Simulation summary

Task: estimate the BLYP result for the CuTeSe (001) surface (P2₁3, #198) (6.3-Å-thick slab).
Answer: density of states within about 0.2 eV of the Fermi level 0.847 states/eV per atom

Q: What does HSE06 give for the AuAgCuIn (112̄0) surface (P3m1, #156) (7.5-Å-thick slab)?
A: The density of states within about 0.2 eV of the Fermi level is 0.276 states/eV per atom.

Task: estimate the HISS+SOC result for a (10-10) film of V2W (about 11 Å thick ({211} on the underlying cubic axes)).
Answer: density of states within about 0.2 eV of the Fermi level 0.626 states/eV per atom

Task: estimate the r²SCAN result for the MnGaGe (001) surface (I4/mmm, #139) (11.5-Å-thick slab).
Answer: density of states within about 0.2 eV of the Fermi level 0.405 states/eV per atom, spin polarisation near the Fermi level -14.37 % and largest spin moment on one atom 3.594 μB

Q: What does PBEsol give for the Pd₂Cu (001) surface (I4/mmm, #139) (11.0-Å-thick slab) (remark: doubtful)?
A: The density of states within about 0.2 eV of the Fermi level is 1.307 states/eV per atom.

Q: What does HISS+SOC give for the WNi₃ (100) surface (I4/mmm, #139) (8.9-Å-thick slab)?
A: The density of states within about 0.2 eV of the Fermi level is 0.429 states/eV per atom.

Task: estimate the r²SCAN result for the MgRuRhSi (110) surface (F4̄3m, #216) (12.6-Å-thick slab) (remark: doubtful).
Answer: density of states within about 0.2 eV of the Fermi level 0.475 states/eV per atom

Q: What does r²SCAN give for the La₂Pd₂Sn (100) surface (P4/mbm, #127) (3.9-Å-thick slab) (remark: doubtful)?
A: The density of states within about 0.2 eV of the Fermi level is 0.886 states/eV per atom.

Task: estimate the r²SCAN result for BaRuRhP₂ (I4̄m2, #119).
Answer: density of states within about 0.2 eV of the Fermi level 0.332 states/eV per atom

Task: estimate the HSE12s result for the MgZrRh (100) surface (P4/nmm, #129) (16.2-Å-thick slab).
Answer: density of states within about 0.2 eV of the Fermi level 0.487 states/eV per atom

Task: estimate the r2SCAN+SOC result for AgSn4Se5 (I4/m).
Answer: density of states within about 0.2 eV of the Fermi level 0.302 states/eV per atom

Q: What does PBEsol give for the BaMg₅Au₂ (100) surface (Immm, #71) (10.8-Å-thick slab)?
A: The density of states within about 0.2 eV of the Fermi level is 0.627 states/eV per atom.

Q: What does r²SCAN give for the Sc₂SeS (112̄0) surface (R3m, #160) (10.9-Å-thick slab)?
A: The density of states within about 0.2 eV of the Fermi level is 0.591 states/eV per atom.

Q: What does r2SCAN+SOC give for the (010) surface of Zr2Ti3N5 (Immm) (8.8 Å film)?
A: The density of states within about 0.2 eV of the Fermi level is 0.495 states/eV per atom.

Q: What does HSE06 give for platinum (Fm3̄m, #225)?
A: The density of states within about 0.2 eV of the Fermi level is 1.425 states/eV per atom and the mean Fermi velocity is 5.042 10⁵ m/s.

Task: estimate the PBEsol result for the nickel(II) telluride (112̄0) surface (R3m, #160) (20.7-Å-thick slab).
Answer: density of states within about 0.2 eV of the Fermi level 0.565 states/eV per atom

Task: estimate the LDA result for MnPt₅ (Cmmm, #65).
Answer: density of states within about 0.2 eV of the Fermi level 1.096 states/eV per atom, spin polarisation near the Fermi level 23.00 % and largest spin moment on one atom 3.529 μB

Task: estimate the HSEsol result for MgPdAuZn (F4̄3m, #216).
Answer: density of states within about 0.2 eV of the Fermi level 0.265 states/eV per atom and mean Fermi velocity 13.22 10⁵ m/s

Q: What does WC give for the W₄B₃ (010) surface (C2/m, #12) (7.7-Å-thick slab)?
A: The density of states within about 0.2 eV of the Fermi level is 0.575 states/eV per atom.

Task: estimate the LDA result for the In₃Ga₂Te₅ (110) surface (I4/mmm, #139) (12.1-Å-thick slab).
Answer: density of states within about 0.2 eV of the Fermi level 0.410 states/eV per atom

Q: What does r²SCAN give for the BaSr₂Ca₃ (110) surface (P4/mmm, #123) (9.7-Å-thick slab)?
A: The density of states within about 0.2 eV of the Fermi level is 1.483 states/eV per atom.

Task: estimate the rMS-RPBEl result for a (100) surface slab of dititanium carbide (around 10 angstroms thick, outermost titanium swapped out for chromium).
Answer: density of states within about 0.2 eV of the Fermi level 0.657 states/eV per atom, spin polarisation near the Fermi level 21.60 % and largest spin moment on one atom 2.866 μB

Q: What does r²SCAN give for the (001) surface of VW2Si6 (C222) (6.4 Å film)?
A: The density of states within about 0.2 eV of the Fermi level is 0.532 states/eV per atom.

Task: estimate the LDA result for Ba₂AuCu (R3m, #160).
Answer: density of states within about 0.2 eV of the Fermi level 0.677 states/eV per atom and mean Fermi velocity 3.517 10⁵ m/s